With r2SCAN on HSE06 geometries, we obtain for Cl on O's site next to Mg on Zr's site in monoclinic ZrO2 (space group P21/c) (charge -2, spin 1/2, on the O site with 3 Zr at a mean 2.09 Å, about C1 symmetry, nucleus: Zr with 7 O at 2.03 to 2.28 Å, 3.98 Å from the atom with the most spin) (remark: not checked against measurements) a quadrupole interaction constant eQV_zz/h for zirconium-91 of -27.7 MHz.